Calculated properties

[linear response in PBEsol] HfGeSe (P4/nmm, no. 129): electron-phonon coupling λ = 0.14
[linear response in PBEsol] ReBe4Si (F-43m, no. 216): electron-phonon coupling λ = 0.66
[linear response in PBEsol] Ni3CdN (Pm-3m, no. 221): electron-phonon coupling λ = 1.02
[linear response in PBEsol] RaAu (Cmcm, no. 63): electron-phonon coupling λ = 0.32
[linear response in PBEsol] Ca2Rh3Ga (R-3m, no. 166): electron-phonon coupling λ = 0.37
[linear response in PBEsol] Zr2TcAg (Fm-3m, no. 225): electron-phonon coupling λ = 0.49
[linear response in r2SCAN] MgHg2 (I4/mmm, no. 139): electron-phonon coupling λ = 0.62
[linear response in PBEsol] La2RhIn8 (P4/mmm, no. 123): electron-phonon coupling λ = 0.32
[linear response in PBEsol] Cu3Au-type MgPt3: electron-phonon coupling λ = 0.45
[linear response in PBEsol] CoCu2Be2 (I4/mmm, no. 139): electron-phonon coupling λ = 0.17
[linear response in r2SCAN] Rh3H8 (I4/mmm, no. 139): electron-phonon coupling λ = 0.32
[linear response in r2SCAN] LiY2MgRh8 (P-4m2): electron-phonon coupling λ = 0.94